Simulation summary

Within DFT-HSE06, Au on Zn's site in ZnInGaO4 (R3m) is found to have a nearest-neighbour Au–O distance, charge state +2 of 1.99 angstrom, a magnitude of the Au displacement from its lattice site for defect charge +2 of 0.32 angstrom, a nearest-neighbour Au–O distance, charge state +1 of 2.00 angstrom, a magnitude of the Au displacement from its lattice site for defect charge +1 of 0.42 angstrom, a nearest-neighbour Au–O distance, charge state 0 of 2.07 angstrom and a magnitude of the Au displacement from its lattice site for defect charge 0 of 0.09 angstrom.
Within r2SCAN on r2SCAN+rVV10 geometries, a surface O atom (bonded to H and Si, and to Zr of the adsorbate; donating an H bond to O; level with the adsorbate-free surface's top heavy atom) beside the adsorbed product of the step O-SiMe3* + ZrCl4 → O-ZrCl3* + SiMe3Cl (earlier: SiMe3(NMe2) binds at O-H and loses NMe2 as HNMe2) on hydroxylated α-cristobalite SiO2(101) (single silanols, 4.9 OH/nm²) (coverage 0.61 × 10¹⁴ cm⁻²) (remark: the product may have lower forms) is found to have a Bader charge on O in the ground state of -1.48 e and a final-state Bader charge of O, including the core-hole charge of -0.92 e.
Within r2SCAN+rVV10//rev-vdW-DF2, the reaction RuOF4* + B* → RuOF3* + BF* on Ru(0001) (remark: the same calculation in rev-vdW-DF2 missed its lab check; a lower path, on which other bonds change too, may exist) is found to have an Ea relative to separately adsorbed reactants of 1.16 eV.
adsorbed CHCCHCCH on Mo(110) was studied in rev-vdW-DF2 (remark: this method missed its lab check), where its formation energy relative to CH4(g) and H2(g) equals 3.38 eV.
Within transition-state theory on ωB97M-V//r2SCAN+rVV10, (cyclopentadienyl)tris(dimethylamido)hafnium adsorbed on a full inhibitor layer of methanesulfonic acid (bound by MeSO3H + OH* → CH3SO3* + H2O; 4.2 per nm²) on amorphous HfO2 with 6.7 OH per 100 Å² of surface (1.19 nm² supercell, gas pressure 10 Pa) (remark: not checked against measurements; one patch of a glass that a learned potential made; with estimated vibrations) is found to have a log10 of the fractional coverage of physisorbed or chemisorbed intact molecules in equilibrium with the gas at 250 °C, not counting reactions of -7.6.
The reaction SiH2Cl* → SiH2* + Cl* (decomposition of an adsorbed fragment; the group's Cl moves to a surface Si atom that is three or more bonds from its site, and its Si atom bonds to a surface Si atom that is two bonds from its site) at the two atoms of one dimer (Si-SiH2Cl and Si-Cl) on otherwise clean Si (001)-2×1 surface with +3.0% in-plane lattice strain (2.51 nm² simulation cell) was studied in rev-vdW-DF2//r2SCAN+rVV10 (remark: not checked against measurements; a bare dimer is flat rather than buckled in some state; its electronic state is in doubt; on this stretched face a flat dimer may be lower; the path was followed in a higher electronic state), where its ΔE_rxn equals -0.25 eV.
Within HSE06 on r2SCAN geometries, a Ga atom (bonded to 4 O; 3.16 Å from the defect) at an O vacancy holding one H (charge -1; as H on metal; the missing O was bonded to 3 Ga; nearest metals Ga at 1.7 Å, Ga at 1.9 Å, Ga at 2.3 Å, Ga at 3.4 Å and Ga at 3.6 Å) in Ga2O3 with an amorphous structure (remark: such values missed their lab check; a learned potential made the glass; metals trap two of the electrons, and in HSE06 such forms are almost never as stable as charge +1; the sign means little, as η is near 1) is found to have a quadrupole interaction constant C_Q of the ⁷¹Ga nucleus of -17.8 MHz.
Within r2SCAN+rVV10, ZrO2:Al,F (P21/c monoclinic) with 3.12% cation-site Al and 1.56% anion-site F (unstressed, disorder represented by a single Zr31AlO63F quasirandom cell) (remark: not checked against measurements) is found to have a mean high-frequency relative permittivity of 4.80.